Calculated properties

tetragonal HfZrIr₆ (space group P4/mmm) by r²SCAN -> reflectivity (450 nm) 49 %, reflectivity (550 nm) 47 %, reflectivity (633 nm) 53 %, reflectivity (650 nm) 53 %
Ru5InSi4 (space group P4/mmm) by r²SCAN -> atomic volume 13.2 Å³ per atom
cubic MgGaBi (space group F-43m) by r2SCAN+rVV10 -> formation energy from the elements -0.02 eV atom⁻¹
tetragonal HoAgTe₂ (space group P-42₁m) by r2SCAN+rVV10 (remark: 4f levels left out) -> distance to the convex hull 0.0 meV/atom, volumetric mass density 7.62 g/cm^3, E_form (SOC) -1.056 eV atom⁻¹ [measured: HoAgTe2 (tetragonal, AgGdTe2 type): density = 7.6 g/cm³ (X-ray)]
orthorhombic YAgSn₃ (space group Pbcm) by r²SCAN -> maximum ρλ over the transport axes 29.0 ×10⁻¹⁶ Ω m²
tetragonal Co₂NiGa₄ (space group I4/mmm) by r²SCAN -> Co 3d orbital occupancy per atom 8.0, normalized first moment of the occupied Co 3d projected density of states about E_F -2.01 eV, Ni 3d orbital occupancy per atom 8.9, normalized first moment of the occupied Ni 3d projected density of states about E_F -2.43 eV, Ga 4s orbital occupancy per atom 1.1, normalized first moment of the occupied Ga 4s projected density of states about E_F -7.53 eV
orthorhombic LiCe₃S₆ (space group Cmc2₁) by r²SCAN -> atomic volume 23.8 Å³ per atom
orthorhombic Zr₅Ga₂Sb₂ (space group Cmce) by r²SCAN -> absolute value of the nuclear quadrupole coupling constant of antimony 86.7 MHz, maximum antimony nuclear quadrupole resonance (NQR) frequency 24.2 MHz
tetragonal La₂Zn₄In₃Ga (space group P-4m2) by r²SCAN -> absolute value of the nuclear quadrupole coupling constant of gallium 27.1 MHz, maximum gallium nuclear quadrupole resonance (NQR) frequency 13.6 MHz
tetragonal RbCaBr₂Cl (space group P4/mbm) by r2SCAN+rVV10 -> B/G ratio 2.17, longitudinal sound velocity 3.58 km s⁻¹, transverse speed of sound 1.91 km s⁻¹, Debye sound velocity v_D 2.14 km s⁻¹, θ_Debye 198 K, theoretical minimum κ_L 0.40 W m⁻¹ K⁻¹
triclinic PdAuAl (space group P-1) by r²SCAN -> theoretical E_gap 0.00 eV
Rb2SnI2Br4 (space group I4/mmm) by r2SCAN+rVV10 -> theoretical minimum vertical gap between the valence and conduction bands 0.93 eV, theoretical E_g^SOC 0.77 eV
hexagonal SrPt₂Cu₃ (space group P6/mmm) by r²SCAN -> maximum ρλ over the transport axes 15.9 ×10⁻¹⁶ Ω m²
triclinic NiTa₂Te₂O₁₀ (space group P-1) by r2SCAN+U -> electron effective mass m_n* (density of states) 3.0 m_e, electron effective density of states (Nc) at 300 K 1.3e+20 cm⁻³, spacing of the two lowest conduction bands in the spin channel of the CBM 0.02 eV, hole effective mass m_h* 8.8 m_e, density of states effective mass of holes 7.7 m_e, hole effective density of states (Nv) at 300 K 5.3e+20 cm⁻³
BaRhNbO6 (space group C2) by r²SCAN -> B/G ratio 2.22, longitudinal sound velocity 4.88 km s⁻¹, transverse speed of sound 2.59 km s⁻¹, Debye sound velocity v_D 2.89 km s⁻¹, θ_Debye 348 K, theoretical minimum κ_L 0.91 W m⁻¹ K⁻¹
Ca2FePdO6 (space group C2/m) by r2SCAN+U -> partial DOS of Ca 3d states at E_F per eV and Ca atom 0.042, partial DOS of Fe 3d states at E_F per eV and Fe atom 0.32, partial DOS of Pd 4d states at E_F per eV and Pd atom 0.67, partial DOS of O 2p states at E_F per eV and O atom 0.44